Computed values

According to rev-vdW-DF2, PF$_{3}$ adsorbed on the Pt(111) surface has a zero-point energy change on adsorption of 0.06 eV, a net Bader charge on the adsorbate of 0.28 e, a work function change on adsorption (one adsorbate per 1.29 nm²) of -0.21 eV and a highest harmonic wavenumber of the adsorbate of 864 cm-1.
According to rev-vdW-DF2, Si$_{2}$H$_{6}$ on Si-terminated tetragonal MoSi$_{2}$(112) has a zero-point energy change on adsorption of 0.02 eV, a net Bader charge on the adsorbate of -0.05 e, a work function change on adsorption (one adsorbate per 1.24 nm²) of -0.01 eV and a highest harmonic wavenumber of the adsorbate of 2148 cm-1.